At the HSE06 hybrid DFT level, a (110)-oriented surface of VPd2Cu [P4/mmm, #123] (5.8 Å thin film) shows a calculated VBM–CBM gap of 0.00 eV.

At the BEEF-vdW level, the (11-20) surface of BaMgAu2 [R-3m] (14.1 Å film) (remark: doubtful: it includes the strain energy of another functional's geometry) shows a γ_surf of 0.60 J m⁻².